Calculated properties

Within LAK on r²SCAN geometries, a Zn atom (bonded to 4 O; 3.02 Å from the defect) at two interstitial H from a split H2 (charge 0; as one H on metal and a hydroxyl; the metals nearest to either H are Zn at 1.6 Å, Zn at 2.5 Å, In at 2.6 Å, In at 2.6 Å and In at 2.8 Å) in amorphous In-Ga-Zn oxide (In:Ga:Zn = 1:1:2) (remark: such values missed their lab check; a learned potential made the glass) is found to have a C_Q(⁶⁷Zn) of -25.5 MHz. A Zn atom (with a share of the trapped electrons; neighbours O at 1.99, 2.13 and 2.15 Å; H at 2.20 Å; nearest metal Zn at 2.53 Å; 1.63 Å from the defect) at an O vacancy holding one H (charge -1; as H on metal; the missing O was bonded to 1 In, 1 Ga and 2 Zn; nearest metals Zn at 1.6 Å, Zn at 1.8 Å, Ga at 2.2 Å, In at 2.3 Å and Zn at 2.6 Å) in amorphous mixed oxide of indium, gallium and zinc in the atomic proportions 1:3:6 was studied in HSE06 on r²SCAN geometries (remark: such values missed their lab check; a learned potential made the glass; it may ionize in a larger cell; metals trap two of the electrons, and in HSE06 such forms are almost never as stable as charge +1; the sign means little, as η is near 1), where its C_Q(⁶⁷Zn) equals 22.6 MHz and its quadrupolar asymmetry equals 0.95. Within r2SCAN, a Zn atom (bonded to 4 O; 3.54 Å from the defect) at an O vacancy holding two H (charge +2; as one H on metal and a hydroxyl; the missing O was bonded to 1 In and 3 Zn; nearest metals Zn at 1.7 Å, In at 1.9 Å, Zn at 2.2 Å, Zn at 2.7 Å and In at 3.3 Å) in non-crystalline In-Zn oxide of metal composition In:Zn = 1:2 (remark: such values missed their lab check; a learned potential made the glass) is found to have a C_Q(⁶⁷Zn) of -17.8 MHz and a quadrupolar asymmetry of 0.07. Within HSE06 on r²SCAN geometries, a Zn atom (bonded to 4 O; 3.88 Å from the defect) at an O vacancy (charge 0; the missing O was bonded to 1 Ga and 2 Zn; nearest metals Ga at 1.5 Å, Zn at 1.5 Å, Zn at 2.1 Å, Ga at 3.2 Å and Zn at 3.4 Å) in amorphous Ga-Zn oxide (Ga:Zn = 1:2) (remark: such values missed their lab check; a learned potential made the glass) is found to have a C_Q(⁶⁷Zn) of 21.0 MHz. Within r2SCAN, a Zn atom (bonded to 4 O at 1.88 to 2.19 Å) in amorphous Ga-Zn oxide (Ga:Zn = 5:1) (defect-free, quenched sample 8) (remark: such values missed their lab check; a learned potential made the glass) is found to have a C_Q(⁶⁷Zn) of 31.8 MHz and a quadrupolar asymmetry of 0.69. A Zn atom (bonded to 4 O; to 3 O without the defect; 3.40 Å from the defect) at interstitial H (charge -1; as H on metal; nearest metals Zn at 1.7 Å, Zn at 1.7 Å, Zn at 1.7 Å, Zn at 3.3 Å and Zn at 3.4 Å) in non-crystalline In-Zn oxide of metal composition In:Zn = 1:5 was studied in r2SCAN (remark: such values missed their lab check; a learned potential made the glass; usually not the lowest form at this charge; the sign means little, as η is near 1), where its C_Q(⁶⁷Zn) equals -12.5 MHz and its quadrupolar asymmetry equals 0.90. Within r2SCAN, a Zn atom (bonded to 4 O; 3.77 Å from the defect) at an O vacancy (charge 0; the missing O was bonded to 2 In and 1 Ga; nearest metals In at 1.6 Å, Ga at 1.7 Å, In at 2.4 Å, Zn at 3.3 Å and In at 3.6 Å) in amorphous mixed oxide of indium, gallium and zinc in the atomic proportions 5:1:6 (remark: such values missed their lab check; a learned potential made the glass; it may ionize in a larger cell) is found to have a C_Q(⁶⁷Zn) of -22.2 MHz and a quadrupolar asymmetry of 0.41. Within HSE06 on r²SCAN geometries, a Zn atom (bonded to 4 O; 2.86 Å from the defect) at an O vacancy holding two H (charge 0; as two H on metals; the missing O was bonded to 1 Ga and 3 Zn; nearest metals Ga at 1.6 Å, Zn at 2.1 Å, Zn at 2.2 Å, Zn at 3.0 Å and Zn at 3.5 Å) in amorphous Ga-Zn oxide (Ga:Zn = 1:5) (remark: such values missed their lab check; a learned potential made the glass; includes a lasting rearrangement of the glass) is found to have a C_Q(⁶⁷Zn) of 17.9 MHz. Within r2SCAN, a Zn atom (bonded to 4 O; 3.19 Å from the defect) at interstitial H (charge -1; as a hydroxyl; nearest metals Ga at 2.3 Å, In at 2.7 Å, Zn at 2.7 Å, In at 2.9 Å and In at 3.0 Å) in amorphous mixed oxide of indium, gallium and zinc in the atomic proportions 2:1:3 (remark: such values missed their lab check; a learned potential made the glass; the structure isn't a minimum in HSE06; it may ionize in a larger cell; metals trap two of the electrons, and in HSE06 such forms are almost never as stable as charge +1) is found to have a C_Q(⁶⁷Zn) of 22.6 MHz and a quadrupolar asymmetry of 0.74. A Zn atom (bonded to 4 O; 3.34 Å from the defect) at an O vacancy holding one H (charge -1; as H on metal; the missing O was bonded to 2 Ga and 2 Zn; nearest metals Ga at 1.7 Å, Zn at 2.1 Å, Ga at 2.3 Å, Zn at 2.4 Å and Zn at 2.8 Å) in non-crystalline Ga-Zn oxide of metal composition Ga:Zn = 1:1 was studied in LAK on r²SCAN geometries (remark: such values missed their lab check; a learned potential made the glass; it may ionize in a larger cell; metals trap two of the electrons), where its C_Q(⁶⁷Zn) equals -16.8 MHz. Within r2SCAN, a Zn atom (bonded to 4 O at 1.93 to 2.05 Å) in non-crystalline In-Zn oxide of metal composition In:Zn = 5:1 (undefected host, quenched structure no. 3) (remark: such values missed their lab check; a learned potential made the glass) is found to have a C_Q(⁶⁷Zn) of 21.2 MHz and a quadrupolar asymmetry of 0.76. Within r2SCAN, a Zn atom (bonded to 4 O; 3.24 Å from the defect) at an O vacancy with one H 3.4 Å away (charge -1; as H on metal; the missing O was bonded to 3 In and 1 Ga; the metals nearest to the vacant site are Ga at 1.5 Å, Zn at 1.9 Å, Ga at 2.2 Å, Zn at 3.2 Å and Ga at 3.3 Å) in amorphous InGaZnO4 (a-InGaZnO4) (remark: such values missed their lab check; a learned potential made the glass; metals trap two of the electrons, and in HSE06 such forms are almost never as stable as charge +1) is found to have a C_Q(⁶⁷Zn) of 30.6 MHz and a quadrupolar asymmetry of 0.29. Within LAK on r²SCAN geometries, a Zn atom (with a share of the trapped electrons; neighbours O at 2.01, 2.04 and 2.09 Å; nearest metal In at 2.84 Å; 1.75 Å from the defect) at an O vacancy holding one H (charge -1; as H on metal; the missing O was bonded to 2 In and 2 Zn; nearest metals Zn at 1.8 Å, In at 1.8 Å, Zn at 2.3 Å, In at 2.3 Å and Zn at 3.3 Å) in amorphous In-Zn oxide (In:Zn = 2:1) (remark: such values missed their lab check; a learned potential made the glass; the structure isn't a minimum in HSE06; it may ionize in a larger cell; metals trap two of the electrons, and in HSE06 such forms are almost never as stable as charge +1) is found to have a C_Q(⁶⁷Zn) of 23.5 MHz and a quadrupolar asymmetry of 0.61. A Zn atom (bonded to 4 O; 3.88 Å from the defect) at an O vacancy with one H 3.7 Å away (charge -1; as H on metal; the missing O was bonded to 4 Zn; the metals nearest to the vacant site are Zn at 1.3 Å, Zn at 1.7 Å, Zn at 1.7 Å, Zn at 2.8 Å and In at 3.3 Å) in non-crystalline In-Zn oxide of metal composition In:Zn = 1:3 was studied in HSE06 on r²SCAN geometries (remark: such values missed their lab check; a learned potential made the glass; it may ionize in a larger cell; metals trap two of the electrons, and in HSE06 such forms are almost never as stable as charge +1; includes a lasting rearrangement of the glass), where its C_Q(⁶⁷Zn) equals 19.4 MHz.